Computed values

crystal, space group, functional, remark, ΔH_mix from the Im-3m end members Fe and Ni [meV per atom]
Fe3Ni, Fm-3m, PBEsol, doubtful: the cell and its end members may not have kept one structure, 31.33